DFT results

* BaHgZnSb2 (space group Pnma): r²SCAN density 7.07 g/cm^3, decomposition energy (negative if stable) 21 meV atom⁻¹, atomization energy per atom 2.40 eV/atom, electronic density of states at the Fermi level N(E_F) 0.037 per eV per atom
* Cr4 Ge1 S8 (space group F-43m): GGA-PBE density 3.75 g/cm^3, decomposition energy (negative if stable) 12 meV atom⁻¹, atomization energy per atom 4.07 eV/atom, electronic density of states at the Fermi level N(E_F) 0.11 per eV per atom
* C1 O2 Ti3 (space group C2/m): GGA-PBE density 5.16 g/cm^3, decomposition energy (negative if stable) -20 meV atom⁻¹, atomization energy per atom 6.97 eV/atom, electronic density of states at the Fermi level N(E_F) 0.51 per eV per atom
* Hf2 Ni1 P1 Si1 (space group P6₃/mmc): r²SCAN density 9.80 g/cm^3, atomization energy per atom 6.16 eV/atom, electronic density of states at the Fermi level N(E_F) 0.432 per eV per atom
* Al2 Cd1 La1 (space group Cmcm): r²SCAN density 5.28 g/cm^3, atomization energy per atom 3.50 eV/atom, electronic density of states at the Fermi level N(E_F) 0.35 per eV per atom
* LiMnCrO4 (space group P2/m): r2SCAN+U density 4.25 g/cm^3, decomposition energy (negative if stable) 52 meV atom⁻¹
* Ga3 Ir1 Li1 (space group R-3m): GGA-PBE density 6.89 g/cm^3, decomposition energy (negative if stable) 108 meV atom⁻¹, atomization energy per atom 3.66 eV/atom, electronic density of states at the Fermi level N(E_F) 0.38 per eV per atom
* Cu1 F4 Li2 (space group P2/c): r²SCAN density 3.58 g/cm^3, decomposition energy (negative if stable) 64 meV atom⁻¹, atomization energy per atom 4.04 eV/atom
* Mn1 O6 Sn2 (space group P4₂/mnm): r²SCAN density 6.45 g/cm^3, decomposition energy (negative if stable) 42 meV atom⁻¹, atomization energy per atom 4.85 eV/atom
* CsCoCl4 (space group P21/c): r2SCAN+U density 3.22 g/cm^3, decomposition energy (negative if stable) 115 meV atom⁻¹
* Au3 I6 Ir1 (space group R-3): r2SCAN+rVV10 density 8.11 g/cm^3, decomposition energy (negative if stable) 29 meV atom⁻¹, atomization energy per atom 2.85 eV/atom
* chromium antimonate (CrSbO₄) (space group Cmmm): GGA-PBE density 5.91 g/cm^3, decomposition energy (negative if stable) 12 meV atom⁻¹, atomization energy per atom 4.82 eV/atom
* Li1 Te2 Y1 (space group I4₁/amd): r2SCAN+rVV10 density 5.10 g/cm^3, atomization energy per atom 4.25 eV/atom
* r-boron monosulfide (space group R-3m): r2SCAN+rVV10 density 2.59 g/cm^3, decomposition energy (negative if stable) -47 meV atom⁻¹, atomization energy per atom 5.18 eV/atom
* ε-gallium selenide: GGA-PBE density 4.29 g/cm^3, decomposition energy (negative if stable) -92 meV atom⁻¹, atomization energy per atom 3.22 eV/atom [observed: GaSe (phase not stated): density = 5.03 g/cm³ (298 K)]
* Cu1 Mg1 Zn1 (space group Imma): r²SCAN density 5.72 g/cm^3, decomposition energy (negative if stable) -19 meV atom⁻¹, atomization energy per atom 2.57 eV/atom, electronic density of states at the Fermi level N(E_F) 0.23 per eV per atom